Within r2SCAN, CuSi (Immm) (external pressure of 5 GPa) is found to have a lowest Γ-point phonon frequency excluding acoustic modes (imaginary reported as negative) of 98.38 cm^-1.
ordered CdS$_{0.75}$Te$_{0.25}$ (Cm) (-1.5% strain along [100], no Poisson relaxation) was studied in PBEsol, where its lowest Γ-point phonon frequency excluding acoustic modes (imaginary reported as negative) equals 26.92 cm^-1.